Relaxed structures from a DFT study of the reaction O-SiH(NMe2)2* + glycol → O-SiH(NMe2)(OCH2CH2OH)* + HNMe2 (co-reactant's ligand exchange; following O-H* + SiH(NMe2)3 → O-SiH(NMe2)2* + HNMe2; the grafted Si is bonded to one O of the surface) on α-cristobalite SiO2(101) with 4.9 single silanols per nm²

They can include metastable forms, forms that only their symmetry keeps from distorting, and reference structures, such as a clean host or a free molecule. Many lattices were held, and may come from another functional. Learned potentials proposed many of the starting structures, and made any amorphous part.

A slab (6 C, 34 H, 2 N, 66 O and 33 Si atoms), relaxed in r2SCAN+rVV10 with the first 40 atoms held:
141
Lattice="12.8567 0 0 -2.0524 12.6918 0 0 0 25" pbc="T T F"
H 7.08 2.814 6
H 3.353 5.987 6
H -0.375 9.16 6
H 8.755 12.333 6
H 1.73 0.184 6.474
H 10.859 3.357 6.474
H 7.132 6.53 6.474
H 3.405 9.703 6.474
O 5.86 1.102 7.332
O 2.133 4.275 7.332
O 11.262 7.448 7.332
O 7.535 10.621 7.332
Si 6.589 2.542 7.355
Si 2.862 5.715 7.355
Si -0.866 8.888 7.355
Si 8.264 12.061 7.355
Si 2.254 0.295 7.843
O 9.267 0.518 7.774
Si 11.383 3.467 7.843
O 5.539 3.691 7.774
Si 7.656 6.64 7.843
O 1.812 6.864 7.774
Si 3.929 9.813 7.843
O 10.941 10.037 7.774
O 0 2.816 7.898
O 9.129 5.989 7.898
O 5.402 9.162 7.898
O 1.675 12.335 7.898
Si 5.232 0.017 8.345
O 2.383 1.84 8.29
Si 1.505 3.19 8.345
O 11.512 5.013 8.29
Si 10.634 6.363 8.345
O 7.785 8.186 8.29
Si 6.907 9.536 8.345
O 4.058 11.358 8.29
O 7.806 2.577 8.414
O 4.078 5.75 8.414
O 0.351 8.923 8.414
O 9.481 12.096 8.414
Si 9.102 1.722 8.84
Si 5.38 4.892 8.848
O 10.409 2.671 8.868
O 6.679 5.852 8.865
Si 1.649 8.063 8.859
O 2.953 9.02 8.868
Si 10.779 11.241 8.855
O -0.768 12.187 8.868
O 5.272 0.633 9.831
O 1.583 3.801 9.84
O 10.675 7.004 9.823
O 6.888 10.172 9.837
O 8.848 1.144 10.322
O 5.211 4.284 10.333
O 1.447 7.493 10.359
O 10.556 10.702 10.365
O 0.114 2.098 11.173
O 9.207 5.328 11.21
Si 4.612 0.391 11.274
Si 0.913 3.504 11.278
Si 10.018 6.731 11.265
O 5.469 8.511 11.283
Si 6.264 9.92 11.306
O 1.801 11.65 11.297
O 3.591 1.595 11.589
O -0.108 4.715 11.596
O 9.012 7.941 11.621
O 5.26 11.117 11.731
Si 9.412 1.351 11.82
O 10.865 0.676 11.939
Si 5.693 4.505 11.861
Si 1.925 7.658 11.902
Si 11.046 10.885 11.897
O 7.165 3.889 12.129
O 3.404 7.052 12.113
O -0.341 10.242 12.074
O 9.569 2.912 12.206
O 5.806 6.073 12.212
Si 12.368 1.127 12.33
Si 8.715 4.276 12.346
O 2.011 9.219 12.322
O 5.768 0.429 12.405
O 11.179 6.701 12.389
Si 4.947 7.432 12.382
O 7.452 9.916 12.402
Si 1.195 10.608 12.381
O -1.693 12.433 12.359
O 2.026 3.465 12.46
Si -0.363 5.823 12.75
O 8.381 0.619 12.824
Si 3.406 2.681 12.786
O 4.639 3.733 12.809
O 0.894 6.84 12.848
Si 8.771 9.058 12.768
Si 5.063 12.309 12.804
O 10.026 10.075 12.86
O 12.412 1.949 13.718
O 8.949 4.944 13.817
O 5.114 8.024 13.879
O 1.279 11.272 13.874
H 9.865 4.914 14.137
O -0.709 5.059 14.146
H 2.014 11.867 14.068
O 3.299 1.931 14.22
H -0.488 4.114 14.168
H 6.008 8.223 14.185
O 8.46 8.334 14.192
H 8.721 7.408 14.273
O 4.832 11.751 14.295
H 6.879 2.02 14.367
H 0.095 1.596 14.489
H 4.125 1.527 14.612
H -1.393 11.768 14.818
H 3.413 9.738 14.918
H 5.711 3.071 15.167
H 1.86 1.002 15.309
C 6.352 2.196 15.308
O 0.946 0.967 15.643
N 5.525 1.028 15.681
H 0.729 11.16 15.753
C -1.538 12.297 15.768
Si 4.458 12.253 15.807
C 3.277 9.718 15.998
H 10.245 12.334 15.975
H 7.094 2.437 16.082
H 2.222 9.518 16.222
H 3.869 8.879 16.388
H 5.687 12.673 16.529
N 3.705 10.969 16.602
O 0.582 11.515 16.644
H 4.159 2.212 16.766
C 4.79 1.331 16.925
C -0.816 11.573 16.876
H -1.25 10.567 16.981
H 4.148 0.49 17.189
H 5.47 1.559 17.761
H -0.949 12.104 17.823
C 3.586 10.974 18.049
H 2.534 10.946 18.357
H 4.099 10.103 18.48
H 4.044 11.872 18.474

A slab (6 C, 34 H, 2 N, 66 O and 33 Si atoms), relaxed in r2SCAN+rVV10 with the first 40 atoms held:
141
Lattice="12.8567 0 0 -2.0524 12.6918 0 0 0 25" pbc="T T F"
H 7.08 2.814 6
H 3.353 5.987 6
H -0.375 9.16 6
H 8.755 12.333 6
H 1.73 0.184 6.474
H 10.859 3.357 6.474
H 7.132 6.53 6.474
H 3.405 9.703 6.474
O 5.86 1.102 7.332
O 2.133 4.275 7.332
O 11.262 7.448 7.332
O 7.535 10.621 7.332
Si 6.589 2.542 7.355
Si 2.862 5.715 7.355
Si -0.866 8.888 7.355
Si 8.264 12.061 7.355
Si 2.254 0.295 7.843
O 9.267 0.518 7.774
Si 11.383 3.467 7.843
O 5.539 3.691 7.774
Si 7.656 6.64 7.843
O 1.812 6.864 7.774
Si 3.929 9.813 7.843
O 10.941 10.037 7.774
O 0 2.816 7.898
O 9.129 5.989 7.898
O 5.402 9.162 7.898
O 1.675 12.335 7.898
Si 5.232 0.017 8.345
O 2.383 1.84 8.29
Si 1.505 3.19 8.345
O 11.512 5.013 8.29
Si 10.634 6.363 8.345
O 7.785 8.186 8.29
Si 6.907 9.536 8.345
O 4.058 11.358 8.29
O 7.806 2.577 8.414
O 4.078 5.75 8.414
O 0.351 8.923 8.414
O 9.481 12.096 8.414
Si 9.101 1.722 8.837
Si 5.379 4.891 8.85
O 10.408 2.671 8.867
O 6.678 5.853 8.862
Si 1.649 8.061 8.852
O 2.951 9.02 8.869
Si 10.779 11.242 8.856
O -0.766 12.184 8.866
O 5.254 0.619 9.834
O 1.603 3.814 9.832
O 10.68 7.012 9.818
O 6.885 10.181 9.835
O 8.848 1.137 10.317
O 5.217 4.292 10.336
O 1.444 7.46 10.338
O 10.56 10.713 10.369
O 0.187 2.085 11.16
O 9.203 5.341 11.2
Si 4.622 0.445 11.304
Si 0.963 3.505 11.283
Si 10.025 6.736 11.259
O 5.476 8.523 11.288
Si 6.276 9.927 11.308
O 1.81 11.705 11.399
O 3.626 1.661 11.596
O -0.094 4.7 11.586
O 9.027 7.949 11.618
Si 9.453 1.361 11.796
O 5.272 11.118 11.759
O 10.909 0.698 11.886
Si 5.689 4.511 11.868
Si 1.938 7.622 11.87
Si 11.069 10.894 11.897
O -0.311 10.258 12.046
O 7.168 3.889 12.126
O 3.42 7.022 12.08
O 9.585 2.924 12.174
O 5.841 6.087 12.206
Si 12.405 1.142 12.319
Si 8.718 4.278 12.328
O 2.044 9.189 12.262
O 5.846 0.513 12.367
O 11.192 6.693 12.375
Si 4.954 7.425 12.369
O 7.475 9.929 12.392
Si 1.228 10.575 12.389
O -1.672 12.436 12.377
O 2.051 3.492 12.479
Si -0.352 5.807 12.733
O 8.452 0.615 12.827
O 4.639 3.781 12.833
O 0.906 6.83 12.835
Si 8.791 9.069 12.761
Si 5.099 12.356 12.775
Si 3.422 2.676 12.876
O 10.057 10.071 12.861
O 12.378 1.97 13.7
O 8.962 4.925 13.811
O 5.089 8.028 13.874
O 1.426 11.071 13.943
H 6.788 2.145 14.092
H 9.886 4.912 14.108
O -0.711 5.057 14.134
H -0.498 4.11 14.154
H 5.988 8.195 14.188
O 8.459 8.347 14.184
O 3.402 1.906 14.255
H 8.762 7.438 14.292
O 4.846 11.856 14.303
H 0.223 1.83 14.426
H 1.867 10.4 14.479
H 4.692 1.296 14.948
H -1.142 12.236 14.867
H 5.818 3.286 15.025
H 2.102 1.563 15.076
C 6.427 2.385 15.09
H 3.645 9.8 15.133
O 1.199 1.494 15.54
N 5.564 1.278 15.607
H 0.968 11.887 15.578
C 0.813 0.146 15.784
H 7.27 2.544 15.764
Si 4.527 12.425 15.776
H 12.608 0.16 16.054
C 3.388 9.916 16.189
H 2.304 9.81 16.349
H 7.745 0.323 16.466
O 0.925 12.048 16.536
H 3.878 9.087 16.716
N 3.867 11.187 16.701
H 4.445 2.61 16.782
C 5.009 1.687 16.93
C -0.448 12.184 16.886
H -0.893 11.201 17.105
H 4.337 0.907 17.284
H 5.828 1.865 17.632
H 1.564 0.099 17.797
C 3.709 11.319 18.139
H 2.649 11.369 18.416
H 4.204 12.223 18.504
H 4.165 10.461 18.649

A slab (6 C, 34 H, 2 N, 66 O and 33 Si atoms), relaxed in r2SCAN+rVV10 with the first 40 atoms held:
141
Lattice="12.8567 0 0 -2.0524 12.6918 0 0 0 25" pbc="T T F"
H 7.08 2.814 6
H 3.353 5.987 6
H -0.375 9.16 6
H 8.755 12.333 6
H 1.73 0.184 6.474
H 10.859 3.357 6.474
H 7.132 6.53 6.474
H 3.405 9.703 6.474
O 5.86 1.102 7.332
O 2.133 4.275 7.332
O 11.262 7.448 7.332
O 7.535 10.621 7.332
Si 6.589 2.542 7.355
Si 2.862 5.715 7.355
Si -0.866 8.888 7.355
Si 8.264 12.061 7.355
Si 2.254 0.295 7.843
O 9.267 0.518 7.774
Si 11.383 3.467 7.843
O 5.539 3.691 7.774
Si 7.656 6.64 7.843
O 1.812 6.864 7.774
Si 3.929 9.813 7.843
O 10.941 10.037 7.774
O 0 2.816 7.898
O 9.129 5.989 7.898
O 5.402 9.162 7.898
O 1.675 12.335 7.898
Si 5.232 0.017 8.345
O 2.383 1.84 8.29
Si 1.505 3.19 8.345
O 11.512 5.013 8.29
Si 10.634 6.363 8.345
O 7.785 8.186 8.29
Si 6.907 9.536 8.345
O 4.058 11.358 8.29
O 7.806 2.577 8.414
O 4.078 5.75 8.414
O 0.351 8.923 8.414
O 9.481 12.096 8.414
Si 9.103 1.722 8.834
Si 5.38 4.893 8.846
O 10.409 2.671 8.868
O 6.68 5.852 8.862
Si 1.649 8.058 8.855
O 2.95 9.021 8.867
Si 10.777 11.24 8.856
O -0.768 12.185 8.867
O 1.603 3.813 9.834
O 10.701 7.033 9.807
O 6.899 10.19 9.831
O 5.221 0.589 9.855
O 8.857 1.136 10.317
O 5.229 4.291 10.334
O 1.466 7.419 10.328
O 10.533 10.714 10.364
O 0.314 2.047 11.238
O 9.304 5.311 11.173
Si 1.016 3.505 11.306
Si 10.075 6.732 11.253
O 5.51 8.53 11.291
Si 6.317 9.926 11.312
Si 4.675 0.437 11.366
O -0.081 4.655 11.633
O 9.035 7.902 11.634
O 1.895 11.709 11.593
O 3.691 1.657 11.708
O 10.986 0.679 11.794
Si 9.528 1.341 11.769
Si 5.766 4.533 11.839
O 5.318 11.115 11.781
Si 1.989 7.603 11.853
O -0.259 10.197 11.884
Si -1.734 10.835 11.87
O 3.473 6.989 12.047
O 7.243 3.893 12.06
O 9.651 2.898 12.17
O 5.923 6.105 12.169
O 2.098 9.166 12.202
Si 12.464 1.073 12.327
Si 8.794 4.261 12.294
O 5.958 0.567 12.366
O 11.248 6.708 12.361
Si 4.996 7.418 12.358
O 7.532 9.928 12.38
O -1.623 12.366 12.401
O 2.139 3.567 12.47
Si 1.229 10.505 12.457
Si -0.31 5.812 12.74
O 8.565 0.584 12.831
O 0.971 6.797 12.827
Si 8.83 9.045 12.761
O 10.127 10.003 12.849
Si 5.181 12.366 12.776
Si 3.5 2.762 12.903
O 4.748 3.817 12.851
O 12.323 1.849 13.733
O 9.012 4.901 13.785
O 5.127 7.99 13.874
H 7.253 2.287 14.022
O 1.182 10.742 14.036
H 9.939 4.92 14.077
H -0.449 4.179 14.241
O -0.705 5.108 14.162
H 6.024 8.173 14.181
O 8.474 8.343 14.191
H 8.781 7.436 14.307
O 4.924 11.909 14.324
O 3.449 2.129 14.356
H 0.143 1.806 14.473
H 1.362 11.558 14.566
H 6.334 3.504 14.921
H 5.241 1.458 15.002
C 6.93 2.596 15.013
H -1.023 12.44 14.995
H 3.479 0.843 15.111
H 2.022 1.97 15.15
N 6.076 1.527 15.615
O 1.184 1.728 15.646
H 7.797 2.77 15.649
H 3.285 10.333 15.599
O 1.534 12.689 15.673
Si 4.962 12.59 15.778
C 1.19 0.324 15.918
H 8.311 0.453 16.209
H 0.351 0.128 16.593
C 0.426 12.569 16.563
C 3.466 10.436 16.668
H 4.98 2.889 16.789
H 0.342 11.513 16.844
C 5.561 1.978 16.937
N 4.368 11.547 16.945
H 3.908 9.502 17.035
H 2.5 10.583 17.165
H 4.928 1.198 17.352
H 2.661 0.469 17.473
H 6.407 2.178 17.597
C 4.652 11.735 18.354
H 5.42 12.5 18.499
H 5.02 10.802 18.797
H 3.755 12.041 18.912

A slab (6 C, 34 H, 2 N, 66 O and 33 Si atoms), relaxed in r2SCAN+rVV10 with the first 40 atoms held:
141
Lattice="12.8567 0 0 -2.0524 12.6918 0 0 0 25" pbc="T T F"
H 7.08 2.814 6
H 3.353 5.987 6
H -0.375 9.16 6
H 8.755 12.333 6
H 1.73 0.184 6.474
H 10.859 3.357 6.474
H 7.132 6.53 6.474
H 3.405 9.703 6.474
O 5.86 1.102 7.332
O 2.133 4.275 7.332
O 11.262 7.448 7.332
O 7.535 10.621 7.332
Si 6.589 2.542 7.355
Si 2.862 5.715 7.355
Si -0.866 8.888 7.355
Si 8.264 12.061 7.355
Si 2.254 0.295 7.843
O 9.267 0.518 7.774
Si 11.383 3.467 7.843
O 5.539 3.691 7.774
Si 7.656 6.64 7.843
O 1.812 6.864 7.774
Si 3.929 9.813 7.843
O 10.941 10.037 7.774
O 0 2.816 7.898
O 9.129 5.989 7.898
O 5.402 9.162 7.898
O 1.675 12.335 7.898
Si 5.232 0.017 8.345
O 2.383 1.84 8.29
Si 1.505 3.19 8.345
O 11.512 5.013 8.29
Si 10.634 6.363 8.345
O 7.785 8.186 8.29
Si 6.907 9.536 8.345
O 4.058 11.358 8.29
O 7.806 2.577 8.414
O 4.078 5.75 8.414
O 0.351 8.923 8.414
O 9.481 12.096 8.414
Si 5.387 4.897 8.829
Si 10.771 11.236 8.848
Si 9.106 1.717 8.857
O 10.407 2.676 8.866
O 6.679 5.861 8.863
Si 1.651 8.064 8.857
O 2.952 9.022 8.864
O -0.773 12.183 8.868
O 5.244 0.659 9.828
O 10.675 7.005 9.822
O 6.903 10.201 9.82
O 1.537 3.771 9.855
O 5.255 4.267 10.303
O 10.481 10.65 10.321
O 8.92 1.147 10.36
O 1.485 7.476 10.353
O 9.245 5.312 11.228
Si 4.606 0.441 11.294
O 0.091 2.125 11.338
Si 0.895 3.528 11.318
Si 10.019 6.736 11.264
O 5.437 8.601 11.27
Si 6.273 9.985 11.288
O 1.784 11.71 11.292
O -0.107 4.762 11.627
O 8.973 7.914 11.606
O 3.611 1.664 11.651
O 5.292 11.197 11.694
Si 5.738 4.586 11.804
O -0.321 10.137 11.835
Si 11.064 10.795 11.823
Si 9.44 1.342 11.886
Si 1.965 7.697 11.889
O 10.891 0.683 12.102
O 5.881 6.163 12.077
O 3.437 7.079 12.147
O 7.175 3.933 12.17
O 9.575 2.911 12.257
O 2.067 9.267 12.252
Si 1.153 10.606 12.304
O -1.645 12.341 12.257
O 5.784 0.483 12.403
Si 12.441 1.03 12.432
Si 8.739 4.282 12.374
O 11.18 6.75 12.39
Si 4.986 7.483 12.351
O 7.473 9.951 12.373
O 2.037 3.547 12.47
Si 8.764 9.053 12.739
Si 3.446 2.812 12.79
O 4.634 3.917 12.757
Si -0.346 5.899 12.753
O 0.917 6.906 12.842
O 10.073 9.997 12.83
Si 5.047 12.333 12.819
O 8.376 0.633 12.881
O 8.962 4.958 13.848
O 1.01 11.194 13.788
O -0.209 1.637 13.917
O 5.232 8.004 13.869
H 6.15 8.191 14.113
H 9.879 4.94 14.164
O -0.704 5.198 14.183
O 8.387 8.341 14.16
O 3.505 2.216 14.287
H 8.726 7.449 14.298
H 1.692 11.696 14.278
O 4.78 11.675 14.265
H -0.263 4.366 14.392
H 6.136 3.467 14.49
H 0.388 1.187 14.551
H 4.361 2.504 14.796
H 2.501 1.205 15.152
H 4.544 5.011 15.25
H 3.149 8.278 15.307
N 5.686 3.255 15.376
H 2.025 9.646 15.366
O 2.627 12.298 15.592
O 1.803 0.767 15.691
H 7.101 1.743 15.685
Si 4.1 11.544 15.741
C 2.781 9.099 15.933
H 0.109 11.428 15.934
C 5.206 4.509 15.958
C 6.661 2.58 16.228
H 6.029 5.189 16.217
N 3.867 9.98 16.336
C 0.301 12.382 16.438
H 7.47 3.253 16.543
H 5.365 8.491 16.476
H 4.978 12.236 16.702
C 1.781 12.512 16.745
H 2.297 8.666 16.82
H 4.639 4.289 16.866
H 4.045 0.823 17.136
H 6.167 2.191 17.123
C 4.911 9.292 17.075
H 5.7 9.99 17.369
H -0.215 12.363 17.405
H 2.032 11.773 17.519
H 4.501 8.838 17.987

A slab (6 C, 34 H, 2 N, 66 O and 33 Si atoms), relaxed in r2SCAN+rVV10 with the first 40 atoms held:
141
Lattice="12.8567 0 0 -2.0524 12.6918 0 0 0 25" pbc="T T F"
H 7.08 2.814 6
H 3.353 5.987 6
H -0.375 9.16 6
H 8.755 12.333 6
H 1.73 0.184 6.474
H 10.859 3.357 6.474
H 7.132 6.53 6.474
H 3.405 9.703 6.474
O 5.86 1.102 7.332
O 2.133 4.275 7.332
O 11.262 7.448 7.332
O 7.535 10.621 7.332
Si 6.589 2.542 7.355
Si 2.862 5.715 7.355
Si -0.866 8.888 7.355
Si 8.264 12.061 7.355
Si 2.254 0.295 7.843
O 9.267 0.518 7.774
Si 11.383 3.467 7.843
O 5.539 3.691 7.774
Si 7.656 6.64 7.843
O 1.812 6.864 7.774
Si 3.929 9.813 7.843
O 10.941 10.037 7.774
O 0 2.816 7.898
O 9.129 5.989 7.898
O 5.402 9.162 7.898
O 1.675 12.335 7.898
Si 5.232 0.017 8.345
O 2.383 1.84 8.29
Si 1.505 3.19 8.345
O 11.512 5.013 8.29
Si 10.634 6.363 8.345
O 7.785 8.186 8.29
Si 6.907 9.536 8.345
O 4.058 11.358 8.29
O 7.806 2.577 8.414
O 4.078 5.75 8.414
O 0.351 8.923 8.414
O 9.481 12.096 8.414
Si 9.098 1.718 8.843
Si 5.383 4.893 8.84
O 10.41 2.665 8.869
O 6.68 5.853 8.864
Si 1.653 8.066 8.858
O 2.954 9.023 8.865
Si 10.776 11.238 8.854
O -0.773 12.19 8.868
O 5.215 0.627 9.848
O 1.528 3.809 9.837
O 10.706 7.011 9.819
O 6.951 10.19 9.818
O 8.818 1.138 10.32
O 5.232 4.27 10.32
O 10.552 10.669 10.35
O 1.492 7.497 10.365
O 9.351 5.26 11.199
O 5.51 8.52 11.214
Si 4.659 0.391 11.347
Si 0.951 3.542 11.318
Si 10.078 6.704 11.267
Si 6.315 9.921 11.271
O 0.248 2.088 11.358
O 1.827 11.669 11.402
O 9.013 7.863 11.625
O 5.309 11.12 11.648
O -0.103 4.706 11.699
O 10.919 0.602 11.767
Si 9.46 1.285 11.795
O 3.662 1.593 11.777
Si 5.802 4.526 11.812
Si 2.007 7.671 11.895
Si 11.088 10.808 11.871
O 7.262 3.882 12.044
O -0.289 10.18 11.98
O 5.932 6.101 12.112
O 3.489 7.057 12.102
O 9.64 2.836 12.209
Si 12.371 1.022 12.34
Si 8.814 4.216 12.322
Si 5.043 7.431 12.321
O 2.092 9.224 12.337
O 5.886 0.437 12.402
O 2.156 3.635 12.395
O 11.237 6.733 12.395
O 7.496 9.893 12.375
Si 1.209 10.578 12.436
O -1.657 12.35 12.353
Si 8.793 9.008 12.748
O 8.489 0.526 12.844
Si 3.499 2.825 12.815
O 4.767 3.817 12.818
Si -0.306 5.878 12.802
O 0.986 6.85 12.849
O 10.084 9.978 12.838
Si 5.14 12.255 12.784
O 12.139 1.619 13.813
O 9.018 4.889 13.796
O 5.278 8.009 13.82
O 1.178 11.168 13.943
H 9.92 4.84 14.148
H 6.196 8.135 14.101
O 8.432 8.298 14.173
O 4.909 11.549 14.208
H -0.069 2.183 14.289
O -0.665 5.26 14.263
H 8.759 7.399 14.298
O 3.331 2.391 14.362
H 1.951 11.073 14.608
H 2.995 1.51 14.683
H -0.08 4.61 14.685
H 5.864 1.339 14.8
H 3.561 9.02 14.83
H 1.822 3.005 14.959
H 0.159 12.279 14.982
O 0.924 3.011 15.368
O 2.254 0.396 15.531
H 1.933 8.926 15.531
H 0.174 0.405 15.632
C 2.955 9.286 15.695
C 6.133 1.54 15.839
H 6.894 2.333 15.841
Si 4.537 11.494 15.786
N 2.943 10.748 15.884
C 1.043 0.695 16.227
H 5.234 1.929 16.337
N 6.633 0.342 16.49
C 1.005 2.179 16.538
H 5.493 10.624 16.507
H 3.366 8.769 16.573
H 1.148 10.73 16.978
H 0.12 2.393 17.143
H 1.895 2.463 17.112
C 2.174 11.099 17.083
H 1.021 0.15 17.182
H 2.136 12.182 17.205
C 6.93 0.529 17.895
H 7.657 1.341 18.031
H 2.6 10.646 17.992
H 5.303 12.31 18.324
H 6.03 0.791 18.475

A slab (6 C, 34 H, 2 N, 66 O and 33 Si atoms), relaxed in r2SCAN+rVV10 with the first 40 atoms held:
141
Lattice="12.8567 0 0 -2.0524 12.6918 0 0 0 25" pbc="T T F"
H 7.08 2.814 6
H 3.353 5.987 6
H -0.375 9.16 6
H 8.755 12.333 6
H 1.73 0.184 6.474
H 10.859 3.357 6.474
H 7.132 6.53 6.474
H 3.405 9.703 6.474
O 5.86 1.102 7.332
O 2.133 4.275 7.332
O 11.262 7.448 7.332
O 7.535 10.621 7.332
Si 6.589 2.542 7.355
Si 2.862 5.715 7.355
Si -0.866 8.888 7.355
Si 8.264 12.061 7.355
Si 2.254 0.295 7.843
O 9.267 0.518 7.774
Si 11.383 3.467 7.843
O 5.539 3.691 7.774
Si 7.656 6.64 7.843
O 1.812 6.864 7.774
Si 3.929 9.813 7.843
O 10.941 10.037 7.774
O 0 2.816 7.898
O 9.129 5.989 7.898
O 5.402 9.162 7.898
O 1.675 12.335 7.898
Si 5.232 0.017 8.345
O 2.383 1.84 8.29
Si 1.505 3.19 8.345
O 11.512 5.013 8.29
Si 10.634 6.363 8.345
O 7.785 8.186 8.29
Si 6.907 9.536 8.345
O 4.058 11.358 8.29
O 7.806 2.577 8.414
O 4.078 5.75 8.414
O 0.351 8.923 8.414
O 9.481 12.096 8.414
Si 9.103 1.721 8.844
Si 10.776 11.237 8.85
O 10.409 2.673 8.865
Si 5.381 4.889 8.855
O 6.679 5.849 8.866
Si 1.653 8.07 8.861
O 2.959 9.019 8.864
O -0.775 12.192 8.867
O 5.317 0.665 9.811
O 10.658 7.02 9.811
O 6.904 10.169 9.832
O 1.503 3.791 9.856
O 8.883 1.138 10.331
O 5.208 4.287 10.347
O 10.539 10.657 10.337
O 1.475 7.551 10.384
O 1.769 11.655 11.133
Si 4.609 0.374 11.22
O 9.223 5.327 11.215
Si 9.988 6.756 11.246
O 0.031 2.186 11.334
Si 0.875 3.57 11.331
O 5.518 8.493 11.301
Si 6.279 9.923 11.297
O 3.578 1.584 11.506
O 8.948 7.943 11.585
O -0.075 4.816 11.72
O 5.254 11.115 11.67
Si 9.399 1.344 11.848
Si 5.684 4.483 11.885
Si 1.945 7.771 11.925
Si 11.065 10.835 11.857
O 10.846 0.664 12.04
O -0.309 10.226 11.996
O 7.171 3.905 12.148
O 9.562 2.907 12.224
O 3.406 7.132 12.169
O 5.756 6.046 12.262
Si 1.201 10.701 12.327
O -1.677 12.396 12.267
O 5.736 0.389 12.381
Si 12.371 1.066 12.386
Si 8.726 4.283 12.359
O 11.154 6.801 12.356
Si 4.967 7.445 12.415
O 2.065 9.33 12.354
O 7.467 9.965 12.394
O 2.053 3.499 12.451
Si 3.397 2.638 12.721
Si 8.76 9.063 12.743
O 8.334 0.615 12.818
O 4.651 3.657 12.826
Si -0.378 5.989 12.807
O 10.056 10.028 12.835
Si 5.037 12.278 12.771
O 0.885 7 12.873
O 1.294 11.572 13.688
O 8.982 4.961 13.822
H 3.342 0.78 13.915
O 12.535 1.688 13.877
O 5.193 8.048 13.905
O 3.239 1.743 14.087
H 9.908 4.978 14.116
H 6.11 8.192 14.18
O 8.409 8.334 14.159
O 4.847 11.636 14.234
O -0.792 5.404 14.254
H 8.747 7.438 14.285
H 6.237 1.65 14.435
H 1.929 11.346 14.478
H 0.09 1.158 14.595
H 0.764 3.12 14.653
H -0.134 4.855 14.752
H 3.463 9.22 14.983
H 2.018 1.31 15.326
O 0.906 3.747 15.387
H 1.751 9.188 15.445
C 6.299 1.885 15.497
H 5.41 2.48 15.745
H 7.187 2.512 15.654
C 2.742 9.559 15.729
N 2.723 11.031 15.795
Si 4.324 11.766 15.765
O 1.304 0.993 15.916
N 6.368 0.68 16.307
H 12.177 2.808 16.345
C 0.349 3.129 16.55
H 5.192 10.953 16.648
H 0.777 11.168 16.583
H 3.01 9.118 16.698
C 1.79 11.501 16.826
H 1.786 12.592 16.854
C 1.194 1.947 16.973
H 2.195 2.288 17.268
H 0.332 3.888 17.338
C 6.393 0.956 17.73
H 0.731 1.441 17.827
H 2.052 11.119 17.823
H 7.238 1.609 17.989
H 5.472 1.458 18.063
H 6.496 0.031 18.305

A slab (6 C, 34 H, 2 N, 66 O and 33 Si atoms), relaxed in r2SCAN+rVV10 with the first 40 atoms held:
141
Lattice="12.8567 0 0 -2.0524 12.6918 0 0 0 25" pbc="T T F"
H 7.08 2.814 6
H 3.353 5.987 6
H -0.375 9.16 6
H 8.755 12.333 6
H 1.73 0.184 6.474
H 10.859 3.357 6.474
H 7.132 6.53 6.474
H 3.405 9.703 6.474
O 5.86 1.102 7.332
O 2.133 4.275 7.332
O 11.262 7.448 7.332
O 7.535 10.621 7.332
Si 6.589 2.542 7.355
Si 2.862 5.715 7.355
Si -0.866 8.888 7.355
Si 8.264 12.061 7.355
Si 2.254 0.295 7.843
O 9.267 0.518 7.774
Si 11.383 3.467 7.843
O 5.539 3.691 7.774
Si 7.656 6.64 7.843
O 1.812 6.864 7.774
Si 3.929 9.813 7.843
O 10.941 10.037 7.774
O 0 2.816 7.898
O 9.129 5.989 7.898
O 5.402 9.162 7.898
O 1.675 12.335 7.898
Si 5.232 0.017 8.345
O 2.383 1.84 8.29
Si 1.505 3.19 8.345
O 11.512 5.013 8.29
Si 10.634 6.363 8.345
O 7.785 8.186 8.29
Si 6.907 9.536 8.345
O 4.058 11.358 8.29
O 7.806 2.577 8.414
O 4.078 5.75 8.414
O 0.351 8.923 8.414
O 9.481 12.096 8.414
Si 9.104 1.721 8.848
Si 5.38 4.891 8.846
Si 10.776 11.239 8.847
O 10.409 2.674 8.865
O 6.679 5.852 8.864
Si 1.651 8.066 8.861
O 2.955 9.021 8.865
O -0.772 12.187 8.87
O 5.202 0.621 9.847
O 1.565 3.83 9.822
O 10.687 7.007 9.822
O 6.941 10.173 9.826
O 8.886 1.155 10.342
O 5.215 4.275 10.327
O 10.528 10.667 10.34
O 1.467 7.521 10.375
O 0.113 2.142 11.191
O 9.234 5.329 11.214
O 5.452 8.547 11.249
Si 4.594 0.405 11.331
Si 0.906 3.555 11.265
Si 10.029 6.738 11.262
Si 6.268 9.942 11.269
O 1.761 11.677 11.383
O -0.132 4.756 11.583
O 9.014 7.95 11.598
O 5.29 11.177 11.598
O 3.593 1.612 11.715
Si 5.71 4.528 11.847
Si 9.43 1.355 11.853
Si 1.941 7.694 11.918
Si 11.053 10.861 11.853
O 10.895 0.702 12.001
O -0.352 10.193 12.018
O 7.179 3.91 12.117
O 5.838 6.108 12.142
O 3.42 7.088 12.141
O 9.577 2.918 12.244
Si 12.423 1.115 12.324
O -1.655 12.413 12.276
O 5.808 0.438 12.402
O 2.045 3.579 12.408
Si 8.725 4.286 12.354
O 11.18 6.739 12.399
Si 4.975 7.454 12.353
O 2.019 9.245 12.374
O 7.435 9.918 12.393
Si 1.153 10.612 12.448
Si -0.359 5.858 12.745
Si 8.753 9.058 12.741
O 8.403 0.599 12.843
Si 3.399 2.785 12.83
O 4.657 3.803 12.821
Si 5.087 12.287 12.755
O 0.904 6.864 12.851
O 10.003 10.099 12.85
O -0.225 1.862 13.749
O 8.954 4.98 13.817
O 5.208 8.033 13.852
O 1.123 11.244 13.94
H 9.863 4.93 14.149
O -0.703 5.101 14.148
H 6.119 8.195 14.131
H -0.379 4.193 14.23
O 8.454 8.339 14.172
O 4.891 11.531 14.159
O 3.326 2.243 14.341
H 8.733 7.419 14.266
H 0.257 1.294 14.388
H 9.588 11.292 14.383
H 1.917 11.161 14.597
H 5.901 1.402 14.695
H 2.616 1.666 14.671
H -0.067 12.316 14.767
H 3.517 9.05 14.932
O 9.666 11.89 15.136
O 1.511 0.353 15.232
H -1.589 10.605 15.49
H 7.103 2.329 15.614
H 1.862 9.039 15.573
C 6.264 1.625 15.699
Si 4.522 11.553 15.738
C 2.885 9.388 15.754
N 2.898 10.86 15.841
C 10.688 11.398 15.985
H 5.443 2.131 16.225
N 6.675 0.416 16.394
C -1.251 12.535 16.366
H 5.432 10.659 16.488
H 3.249 8.925 16.682
H 0.21 0.677 16.753
H 1.107 10.869 16.923
H 10.255 10.969 16.902
C 2.108 11.309 16.99
H 2.018 12.398 16.986
H -0.552 12.218 17.149
C 7.068 0.645 17.768
H 7.872 1.391 17.821
H 2.542 10.991 17.95
H 5.384 12.414 18.224
H 6.228 1.014 18.376
